Calculated properties

Within r2SCAN, FrCdAs (P-6m2) is found to have a bulk modulus of 27 GPa.